Simulation summary

C on Si's site near the interface of nitrided SiO2 on the polar faces of 4H-SiC, 1.1 Å into the 4H-SiC from interface 2, the C face, (000-1), of 4H-SiC against nitrided SiO2, at a site bonded to 2 C + 2 N / TASK (remark: one site in one model; the same calculation in HSE06 missed its lab check) / -1/-2 trap level above the valence band edge of 4H-SiC 2.16 eV